Computed values

rhombohedral Mg$_5$In (10-10) (R32), 7.9 Å film by r²SCAN => density of states within about 0.2 eV of the Fermi level 0.421 states/eV per atom
FeCoPt (P-6m2) by GGA-PBEsol => density of states within about 0.2 eV of the Fermi level 0.658 states/eV per atom, mean Fermi velocity 3.290 10⁵ m/s, spin polarisation near the Fermi level -56.43 %, shear modulus (Hill average) 103.8 GPa, Young's modulus (Hill average) 271.2 GPa, elastic constant C11 404.6 GPa
hexagonal Mn$_3$N (P-6m2) by HSE => density of states within about 0.2 eV of the Fermi level 0.424 states/eV per atom, mean Fermi velocity 4.362 10⁵ m/s
tetragonal Y$_2$SiSe (110) (I4$_1$/amd), 8.1 Å film by r²SCAN (remark: doubtful) => density of states within about 0.2 eV of the Fermi level 0.341 states/eV per atom
Zr8Bi (I4/mmm), (001) surface, 4.2 Å film by HSE (remark: doubtful) => density of states within about 0.2 eV of the Fermi level 0.676 states/eV per atom
tetragonal Rh$_2$AgGa$_2$ (100) (P4/mbm), 14.2 Å film by r²SCAN+D3(BJ)-ATM => density of states within about 0.2 eV of the Fermi level 0.398 states/eV per atom
Ru2GeSn (P4/mmm), (110) surface, 4.4 Å film by HSE => density of states within about 0.2 eV of the Fermi level 0.534 states/eV per atom
monoclinic Fe$_4$Pt$_2$Pd$_3$ (100) (C2/m), 8.0 Å film by PBEsol+SOC => density of states within about 0.2 eV of the Fermi level 1.092 states/eV per atom, largest spin moment on one atom 3.132 μB, largest orbital moment on one atom, in size 0.145 μB